- zinc-blende BP, La substitutional on B (La_B): DD-RSH-CAM (remark: not converged with the cell's size; unreliable, as a larger cell changes the relaxation energy greatly) average phonon energy ⟨ħω⟩ for electron trapping at a defect of charge +1 52 meV
- zinc-blende Ge0.5Si0.5, Ni substitutional on Ge (Ni_Ge): r2SCAN with HSE06 band edges (remark: unreliable, as a larger cell changes the relaxation energy greatly; this method missed its lab check on levels) average phonon energy ⟨ħω⟩ for electron trapping at a defect of charge 0 32 meV
- Si-I, substitutional Ag (Ag_Si): r2SCAN with HSE06 band edges (remark: unreliable, as a larger cell changes the relaxation energy greatly) average phonon energy ⟨ħω⟩ for electron trapping at a defect of charge +1 36 meV